At the PBEsol+D3(BJ) level, CO2-III in Cmce (at 4 GPa) shows a m_e* of 1.35 m_0.

At the r²SCAN level, Pd2PtZn2O8 in #12 shows a calculated VBM–CBM gap of 1.20 eV.

At the LDA level, PbWSSe3 in #6 shows a density of electronic states g(E) within roughly 0.2 eV on either side of the Fermi level of 0.272 states/eV per atom.

According to r²SCAN, PbZnSeTe in #156 has a formation energy per atom of -0.48 eV atom⁻¹.